[HSE06 on r2SCAN geometries] amorphous InGaZnO4 of low density (5.24 g/cm³), O atom (bonded to 2 In and 1 Ga; 3.05 Å from the defect) at an O vacancy (charge +2; the missing O was bonded to 2 In and 2 Zn; nearest metals Zn at 2.3 Å, In at 2.5 Å, Zn at 3.1 Å, Ga at 3.3 Å and In at 3.3 Å) (remark: such values missed their lab check; a learned potential made the glass): NQCC C_Q for ¹⁷O = 5.68 MHz
[r2SCAN] a-In–Ga–Zn–O with cation ratio In:Ga:Zn = 5:1:3, O atom (bonded to 2 In, 1 Ga and 1 Zn; 3.76 Å from the defect) at interstitial H (charge -1; as H on metal; nearest metals In at 1.8 Å, Zn at 1.9 Å, In at 2.3 Å, Ga at 2.5 Å and Zn at 3.4 Å) (remark: such values missed their lab check; a learned potential made the glass; usually not the lowest form at this charge): NQCC C_Q for ¹⁷O = 1.57 MHz, ηQ = 0.63